Computed values

When tetragonal YFeSn (P4/nmm, tetragonal) (same cell size and shape as YFeGe) is calculated with MS0, the spin polarisation near the Fermi level is -1.07 % and the largest spin moment on one atom is 2.300 μB.
When orthorhombic Ca$_2$CdTe$_3$ (Immm, orthorhombic) (same cell size and shape as Ca$_2$MgTe$_3$) is calculated with hybrid DFT (HSE06), the mean electron mass is 0.63 electron masses.